Simulation summary

Crystal & Symmetry & System & experimental value & Functional & Remark & Result \\
\hline
Cd2 Hg4 S1 Te6 Zn1 & Cm & - & - & HSEsol & - & computed band gap 0.5 eV \\
Sc3Pd2Al3Si & P-62m & (10-10) surface, 6.1 Å film & - & WC & doubtful: it includes the strain energy of another functional's geometry & surface energy 1.8 J/m² \\
IrPtNi2Al4 & I4mm & - & - & MACE-MPA-0 (machine-learned potential) & - & elastic constant C44 95.65 GPa; Poisson's ratio (Hill average) 0.379; longitudinal speed of sound in a polycrystal 5.170 km/s; transverse speed of sound in a polycrystal 2.281 km/s; elastic Debye temperature 323.7 K \\
Ca2Rh3PtSn4 & P-4m2 & neutral Rh vacancy (5-fold site), 30-atom cell & - & DFT (r2SCAN) & - & density of states within about 0.4 eV of the Fermi level 0.525 states/eV per atom \\
Au7 Sr2 Zn1 & P-4m2 & neutral missing Au atom (site 2 of 5), supercell size: 30 atoms & - & HSE12s & - & density of states within about 0.4 eV of the Fermi level 0.324 states/eV per atom \\
I6 Rb2 Re1 & Fm-3m & (1 1 1) facet, 19.4 Å thick film & - & DFT (LDA) & not the ground state & largest spin moment on one atom 1.933 μB \\
Mn2Fe & C2/m & (100) surface, 8.6 Å film & - & DFT-PBEsol & doubtful & work function 4.4 eV \\
CsCl-type BeTi & - & neutral missing Ti atom, 64-atom supercell, Be-rich conditions & - & hybrid DFT (HSE06) & doubtful: it includes the strain energy of another functional's geometry & formation energy 2.7 eV \\
Se3 Y2 & R-3c & - & - & DFT-PBEsol & - & mean electronic relative permittivity 7.470; long-wavelength refractive index (mean over directions) 2.733 \\
P1 Rb1 S3 & Immm & (1 1 0) facet, 16.1 Å thick film & - & TASK & - & computed smallest direct gap 2.890 eV \\
Zr2TiSnTe8 & P2/m & - & - & HSE06+D3(BJ) & - & density of states within about 0.4 eV of the Fermi level 0.297 states/eV per atom \\
ZrRh2 & Pnma & (100) surface, 5.5 Å film & - & hybrid DFT (HSE06) & doubtful: it includes the strain energy of another functional's geometry & surface energy 2.2 J/m² \\
Hg1 Po1 Se2 & C2/m & - & - & r²SCAN+D3(BJ) & - & volume 29 Å³ per atom \\
Al2 In2 P3 Sb1 & Cm & - & - & DFT-PBEsol & - & volume 25 Å³ per atom \\
In1 Ti2 & P63/mmc & (11-20) facet, 4.7 Å thick film & - & DFT (LDA) & doubtful: it includes the strain energy of another functional's geometry & surface energy 1.7 J/m² \\
HfFe5 & F-43m & - & - & rVV10 & doubtful: it includes the strain energy of another functional's geometry & formation energy -0.2 eV per atom \\
Pu & Fddd & (100) surface, 9.6 Å film & bulk Pu (γ, orthorhombic, Fddd): band gap 0 eV (metallic, no gap) & hybrid DFT (HSE06) & - & computed band gap 0.0 eV \\
As3 Sb2 Te1 Y6 & P-1 & Mo at the Sb position, on 1 of 6 sublattice sites & - & DFT (r2SCAN) & - & density of states within about 0.4 eV of the Fermi level 0.254 states/eV per atom; spin polarisation near the Fermi level -9.47 %; largest spin moment on one atom 1.936 μB \\
Ca1 Ge1 Ta1 & P4/nmm & neutral missing Ta atom, 24-atom host supercell, chemical potentials taken from the elemental phases & - & DFT (r2SCAN) & - & formation energy 2.8 eV \\
Hg2Zn3Se3Te2 & Cm & (010) surface, 4.2 Å film & - & hybrid DFT (HSE06) & - & surface energy 0.2 J/m² \\
Au2 Ca1 In1 & Fm-3m & Ga at the Au position, on 1 of 16 sublattice sites & - & DFT (r2SCAN) & - & lattice constant a 6.989 Å; mean distance from the doped site to its 8 nearest neighbours 3.054 Å; change in volume per atom 0.119 % \\
Al4 Co1 Rh1 Ru2 & R3m & (11-20) facet, 10.4 Å thick film & - & r²SCAN-L & - & work function 4.7 eV \\
Ag2 Cu2 Te4 Ti1 & C2 & - & - & DFT-PBEsol & - & electron effective mass 1.07 electron masses \\
N2 Sc1 Zr1 & R-3m & (11-20) facet, 11.2 Å thick film & - & hybrid DFT (HSE06) & doubtful: it includes the strain energy of another functional's geometry & surface energy 3.0 J/m² \\